DFT results

Calculations on BaSnTi2O6 (Amm2) with GW (G0W0 from PBE) yield a calculated direct gap E_g,dir of 2.978 eV.